Computed values

parallel two-layer InSe with the top layer sliding from BccB to CaaC over an AbbA bottom layer, sites lettered from the bottom, anions in capitals / DFT-LDA (remark: not checked against measurements) / γ$_{DW}$ (shear, Frenkel-Kontorova): 0.687 eV/nm / tensile domain-wall energy per unit length in the FK model: 1.149 eV/nm / tensile domain-wall width w from the Frenkel-Kontorova (FK) model: 5.46 nm
parallel bilayer MoS$_{2}$ on the sliding pathway with initial state AbA BcB and final state AbA CaC, at +2% biaxial strain, sites lettered from the bottom, anions in capitals / r2SCAN+rVV10 (remark: not checked against measurements) / γ$_{DW}$ (shear, Frenkel-Kontorova): 0.886 eV/nm / tensile domain-wall energy per unit length in the FK model: 1.452 eV/nm / tensile domain-wall width w from the Frenkel-Kontorova (FK) model: 6.28 nm
2L BN (parallel stacking, Ab Bc → Ab Ca sliding), at +4% biaxial strain, sites lettered from the bottom, anions in capitals / optB86b-vdW (remark: not checked against measurements; sensitive to the choice of valence shells) / γ$_{DW}$ (shear, Frenkel-Kontorova): 0.737 eV/nm / tensile domain-wall energy per unit length in the FK model: 1.108 eV/nm / tensile domain-wall width w from the Frenkel-Kontorova (FK) model: 9.33 nm
R-type H-MoTe$_{2}$ homobilayer undergoing interlayer translation from AbA BcB to AbA CaC registry, at +1% biaxial strain, sites lettered from the bottom, anions in capitals / rev-vdW-DF2 (remark: not checked against measurements; sensitive to the choice of valence shells) / γ$_{DW}$ (shear, Frenkel-Kontorova): 0.901 eV/nm / tensile domain-wall energy per unit length in the FK model: 1.451 eV/nm / tensile domain-wall width w from the Frenkel-Kontorova (FK) model: 4.99 nm